Simulation summary

HSE06 gives an interstitial O2 molecule in amorphous InGaZnO4 (cooled at 270 K/ps) (mean over sites beside voids) (remark: a learned potential made the glass; not checked against measurements, and a related check on crystals missed) an effective correlation energy U of 0.43 eV.

optB88-vdW//r²SCAN+rVV10 gives an inhibitor layer of p-toluidine (bound by toluidine + OH* → C7H8N* + H2O) on amorphous SiO2 with 4.1 OH/nm² (A = 1.45 nm² per cell) (remark: r2SCAN+rVV10 missed its lab check on layers' densities and losses; one patch of a glass that a learned potential made; the full layer is unfavourable at 200 °C and 100 Pa; the slab has a lower form; this layer may not form) a reaction energy per added molecule (from 2.8 to 3.4 per nm²) of -0.07 eV and a reaction energy per added molecule (from 3.4 to 4.1 per nm²) of 0.81 eV.